Compound & Symmetry & System & Theory & Remark & Substitution energy [eV] \\
\hline
rock-salt AgBr & Fm-3m & Zn substituting for Ag, 1 in 16 & PBE+D3(BJ) & doubtful: it includes the strain energy of another functional's geometry & 0.40 \\
ordered Ta$_{0.5}$Nb$_{0.5}$N & Pmm2 & phosphorus dopant on a nitrogen site (P$_\text{N}$) (next to 4 Nb and 2 Ta), 1 out of 16 & PBEsol & - & 2.96 \\
Hf3ZrN4 & P4/mmm & O substituting for N (next to 2 Hf and 4 Zr), 1 in 16 & TPSS & doubtful: it includes the strain energy of another functional's geometry & -1.24 \\
GaIn$_{2}$P$_{2}$As & P3m1 & lead dopant on a gallium site (Pb$_\text{Ga}$), 1 out of 4 & PBE+D3(BJ) & - & 1.51 \\
ThWB4 & Cmmm & Ta substituting for W, 1 in 4 & MACE-MPA-0 (machine-learned potential) & - & -0.51 \\
ordered ZnS$_{0.6}$Se$_{0.4}$ & Cm & bromine dopant on a sulfur site (Br$_\text{S}$) (site 2 of 3), 1 out of 9 & SevenNet-0 (machine-learned potential) & - & 0.34 \\
InAu2Bi & P-6m2 & Cd substituting for In, 1 in 8 & RPBE & doubtful: it includes the strain energy of another functional's geometry & 0.03 \\
HfZr3N4 & Pm-3m & B substituting for N (next to 6 Zr), 1 in 16 & PBEsol & - & 2.56 \\
ordered Mg$_{2}$Sn$_{0.5}$Ge$_{0.5}$ & P4/mmm & nitrogen dopant on a germanium site (N$_\text{Ge}$), 1 out of 4 & PBEsol & doubtful & 1.13 \\
CoNi$_{2}$Si$_{6}$ & Immm & arsenic dopant on a silicon site (As$_\text{Si}$) (next to 2 Co and 2 Ni), 1 out of 24 & PBE & doubtful: it includes the strain energy of another functional's geometry & 1.11 \\
Ruddlesden–Popper Sr$_{3}$Ti$_{2}$O$_{7}$ & I4/mmm & lanthanum dopant on a strontium site (La$_\text{Sr}$) (12-fold site), 1 out of 12 & RPBE & doubtful: it includes the strain energy of another functional's geometry & -0.91 \\
ordered Sn$_{0.1}$Ge$_{0.7}$Si$_{0.2}$ & Cm & boron dopant on a germanium site (B$_\text{Ge}$) (site 4 of 7), 1 out of 21 & PBEsol & - & 0.88 \\
TaWSe$_{4}$ & P$\bar{6}$m2 & niobium dopant on a tantalum site (Nb$_\text{Ta}$), 1 out of 4 & PBE+D3(BJ) & - & -0.17 \\
Zr2InC MAX phase & P63/mmc & B substituting for C, 1 in 8 & PBEsol & - & 1.21 \\
Sn3Ge2SiN8 & Imm2 & Ga substituting for Ge, 1 in 4 & PBE & - & 0.52 \\
HfSnO$_{4}$ & P$\bar{4}$m2 & vanadium dopant on a tin site, 1 out of 4 & r2SCAN & doubtful & -1.86 \\
ordered Hg$_{0.25}$Zn$_{0.75}$S & Pm & phosphorus dopant on a sulfur site (P$_\text{S}$) (site 3 of 4), +2% biaxial strain in the (010) plane ({11-20} of the parent hexagonal lattice), 1 in 16 substituted & PET-OMat-S (machine-learned potential) & - & 1.78 \\
ordered PbZr$_{0.5}$Ti$_{0.5}$O$_{3}$ & P4mm & bismuth dopant on a zirconium site (Bi$_\text{Zr}$), 1 out of 4 & PBEsol & - & 8.29 \\
TaNbC2 & P-6m2 & Sb substituting for Nb, 1 in 9 & r²SCAN+SOC & doubtful: it includes the strain energy of another functional's geometry & 3.59 \\
ordered Mo$_{0.5}$W$_{0.5}$S$_{2}$ & P$\bar{6}$m2 & arsenic dopant on a sulfur site (As$_\text{S}$) (next to 3 W), 1 out of 16 & LDA & doubtful: it includes the strain energy of another functional's geometry & 2.22 \\
Cs$_{2}$RbTaO$_{8}$ & I$\bar{4}$2m & nitrogen dopant on an oxygen site (N$_\text{O}$) (7-fold site), 1 out of 16 & r²SCAN+D3(BJ)-ATM & doubtful: it includes the strain energy of another functional's geometry & 2.70 \\
rock-salt CsCl & Fm$\bar{3}$m & rubidium dopant on a cesium site (Rb$_\text{Cs}$), 1 out of 16 & r2SCAN & - & 0.09 \\
YSc$_{3}$B$_{8}$ & P6/mmm & sulfur dopant on a boron site (S$_\text{B}$) (site 1 of 2), 1 out of 16 & LAK & doubtful: it includes the strain energy of another functional's geometry & 0.71 \\
Ge3Si3N8 & Pm & Sn substituting for Si (site 2 of 3), 1 in 6 & PBE+D3(BJ) & doubtful: it includes the strain energy of another functional's geometry & 3.65 \\